Simulation summary

1. amorphous oxide of In and Ga in the atomic ratio 1:5, O atom (neighbours Ga at 1.85 Å (which has 4 O), Ga at 1.89 Å (4 O), Ga at 1.89 Å (4 O)), sample 4, generated by quenching, no defect introduced, smeared by 1 eV, energy axis anchored to the peak position measured for ZnO: r2SCAN with a full core hole (remark: such values missed their lab check; a learned potential made the glass) onset energy of the oxygen K-edge NEXAFS spectrum at the 0.25 Mb level 533.06 eV, center of mass of the O K-edge XAS spectrum between 528 and 548 eV 538.89 eV, energy of the 1st of 3 peaks in the oxygen K-edge X-ray absorption spectrum 534.6 eV, E_peak (O K-edge XAS, 2nd of 3 peaks) 540.2 eV, energy position of peak 3 of 3 in the O K-edge absorption spectrum 546.0 eV
2. reduced-density amorphous InGaZnO4 (ρ = 5.24 g cm⁻³), O atom (neighbours Ga at 1.82 Å (which has 4 O), Zn at 1.98 Å (5 O), In at 2.08 Å (5 O)), sample 7, generated by quenching, no defect introduced, smeared by 1 eV, energy axis anchored to the peak position measured for ZnO: r2SCAN with a full core hole (remark: such values missed their lab check; a learned potential made the glass) onset energy of the oxygen K-edge NEXAFS spectrum at the 0.25 Mb level 531.53 eV, center of mass of the O K-edge XAS spectrum between 528 and 548 eV 538.71 eV, energy of the 1st of 3 peaks in the oxygen K-edge X-ray absorption spectrum 534.9 eV, E_peak (O K-edge XAS, 2nd of 3 peaks) 537.4 eV, energy position of peak 3 of 3 in the O K-edge absorption spectrum 542.7 eV